Computed values

Cs4PdPtTe4 (C2/m, monoclinic)
functional: r²SCAN
energy of formation: -0.98 eV per atom

Ir2MnTe6 (C2/m, monoclinic), (010) surface plane, thickness t = 4.0 Å
functional: GGA-PBEsol
density of states within about 0.2 eV of the Fermi level: 0.571 states/eV per atom
spin polarisation near the Fermi level: -12.73 %
largest spin moment on one atom: 3.337 μB

Mn2Ga2Sn (P-3m1, trigonal)
functional: vdW-DF-C09
density of states within about 0.2 eV of the Fermi level: 0.551 states/eV per atom
spin polarisation near the Fermi level: 6.65 %
largest spin moment on one atom: 2.241 μB

TiNiAg (I4mm, tetragonal), (110) surface plane, thickness t = 8.9 Å
functional: GGA-PBEsol
density of states within about 0.2 eV of the Fermi level: 0.582 states/eV per atom

Ba2AuCu (Amm2, orthorhombic), (010) surface plane, thickness t = 11.3 Å
functional: GGA-PBEsol
surface energy: 0.62 J/m²

SrNi2Ga2 (Fddd, orthorhombic)
functional: PET-OMat-S (machine-learned potential)
lowest optical phonon at the zone centre (negative if imaginary): 52.55 cm⁻¹

MnFeGa12 (Amm2), neutral Ga vacancy (next to 1 Fe, 9 Ga and 1 Mn), 28-atom cell, from the pure elements
functional: MACE-MPA-0 (machine-learned potential)
remark: doubtful: a label or description may not fit the structure that was computed
defect formation energy: -0.12 eV

Nb4AgSnC2 (P-6m2), (11-20) surface, 7.9 Å film
functional: r²SCAN
mean distance to the nearest neighbour: 2.294 Å
distance between the film's outermost nuclei: 7.157 Å
shortest distance between two atoms: 2.050 Å

ordered W0.75Mo0.25N (Pmn2_1, orthorhombic)
functional: HISS
calculated band gap: 0.00 eV

RhIn5 (Pmma, orthorhombic), neutral vacancy on the indium sublattice (site 1 of 4), 24-atom supercell
functional: vdW-DF2
density of states within about 0.4 eV of the Fermi level: 0.455 states/eV per atom

TaNb5 (F-43m, cubic)
functional: LDA (VWN)
density of states within about 0.4 eV of the Fermi level: 1.017 states/eV per atom

scheelite-type YVO4, substitutional bismuth on the yttrium site, 1 out of 4
functional: r²SCAN
calculated widest gap near the Fermi level: 2.823 eV
calculated gap between filled and empty levels: 2.823 eV
observed: undoped YVO4 (I41/amd): optical gap = 4.0 eV (absorption edge, approximate)

Ba2NH (P-3m1, trigonal), (11-20) surface plane, thickness t = 5.8 Å
functional: HSE
calculated band gap: 1.17 eV

Pd2Si (Fm-3m)
functional: LDA
density of states within about 0.2 eV of the Fermi level: 0.584 states/eV per atom
mean Fermi velocity: 5.478 10⁵ m/s

Pd2P (P31m, trigonal), neutral hydrogen at an interstitial site, 27-atom supercell
functional: GGA-PBEsol
density of states within about 0.4 eV of the Fermi level: 0.467 states/eV per atom

Ba4SnS5 (I4/m, tetragonal)
functional: HSE
median energy of the optical transitions: 5.358 eV

PdRhRu12 (P2/m, monoclinic)
functional: SG4
volume: 13.4 Å³ per atom

SrRh6Sn3As (P-6m2, hexagonal), neutral strontium self-interstitial, 33-atom supercell, referenced to the pure elements
functional: GGA-PBEsol
defect formation energy: 4.55 eV

ZrRhZnIn (F-43m, cubic)
functional: r²SCAN
lattice constant a: 6.508 Å
density: 9.022 g/cm³
mean distance to the nearest neighbour: 2.818 Å
shortest distance between two atoms: 2.818 Å

TiVO3 (R3c, rhombohedral), neutral vacancy on the titanium sublattice, 40-atom supercell
functional: GAM
remark: doubtful
calculated widest gap near the Fermi level: 0.262 eV

Ti2V2CN3 (R-3m), (11-20) surface, 7.4 Å film
functional: HSE
remark: doubtful: it includes the strain energy of another functional's geometry
surface energy: 2.56 J/m²

MoIr3 (P63/mmc), In substituting for Ir, 1 in 18
functional: optB88-vdW
remark: doubtful: it includes the strain energy of another functional's geometry
substitution energy: 1.83 eV

BaRh6Ge4 (P-6m2, hexagonal), neutral barium-on-rhodium antisite (5-fold site), 33-atom supercell
functional: HSE
density of states within about 0.4 eV of the Fermi level: 0.318 states/eV per atom

LaCoPdP2, (110) surface slab, ~8 Å thick ({100} of the parent tetragonal lattice), outermost Co replaced by Fe
functional: GGA-PBEsol
net moment: 0.18 μB per atom